DFT results

Cd5SeS4 (R3m, rhombohedral) | r2SCAN+rVV10 | formation enthalpy -0.77 eV per atom
Cs4AgCdSnSb (Cm, monoclinic) | r2SCAN+rVV10 | formation enthalpy -0.40 eV per atom
rocksalt ZrC | DFT (r2SCAN) | formation enthalpy -1.00 eV per atom; vs experiment: formation enthalpy -201.1 kJ/mol (298 K)
LiSrCuSiS4 (Pc, monoclinic) | DFT (r2SCAN) | formation enthalpy -1.29 eV per atom
ZrPd2Pt (Cmcm) | DFT (r2SCAN) | formation enthalpy -0.94 eV per atom
YIrH6 (R-3m, rhombohedral) | DFT (r2SCAN) | formation enthalpy -0.53 eV per atom
MgPtTeO6 (P-31c, trigonal) | hybrid DFT (HSE06) | formation enthalpy -1.26 eV per atom
NaNpO4 (C2/m, monoclinic) | r2SCAN+U | formation enthalpy -2.45 eV per atom
BaAs2O6 (P-31m, trigonal) | DFT (r2SCAN) | formation enthalpy -1.91 eV per atom
K6AlO3 (P-1, triclinic) | DFT-PBEsol | formation enthalpy -1.36 eV per atom
SrLaAlGeO6 (F-43m, cubic) | DFT (r2SCAN) | formation enthalpy -3.04 eV per atom
chalcopyrite ZnSnN2 | r2SCAN+rVV10 | formation enthalpy -0.14 eV per atom
LiSrP (P63/mmc) | r2SCAN+rVV10 | formation enthalpy -1.16 eV per atom
příbramite (CuSbSe2) | r2SCAN+rVV10 | formation enthalpy -0.16 eV per atom; vs experiment: formation enthalpy -98.5 kJ/mol (298 K, EMF)
TiV2O6 (P21) | r2SCAN+U | formation enthalpy -2.73 eV per atom
BaLaScZrO6 (P2_1, monoclinic) | DFT (r2SCAN) | formation enthalpy -3.69 eV per atom
Mg3Zn7 (P6_3/mmc, hexagonal) | DFT (r2SCAN) | formation enthalpy -0.08 eV per atom
Hf2V2O9 (Cmce, orthorhombic) | r2SCAN+U | formation enthalpy -3.05 eV per atom
LiLa2O2(AsO4) (C2, monoclinic) | DFT (r2SCAN) | formation enthalpy -2.81 eV per atom
Pd2Ga2O7 (C2/m, monoclinic) | DFT (r2SCAN) | formation enthalpy -1.18 eV per atom
NaGaGeSi2As2 (R3m, rhombohedral) | r2SCAN+rVV10 | formation enthalpy -0.23 eV per atom
LaNbO4 (P2_1/c, monoclinic) | DFT (r2SCAN) | formation enthalpy -3.40 eV per atom
MnGe(BO3)2 (R-3, rhombohedral) | r2SCAN+U | formation enthalpy -2.35 eV per atom
Sc2Ti3O9 (C2/c, monoclinic) | DFT (r2SCAN) | formation enthalpy -3.49 eV per atom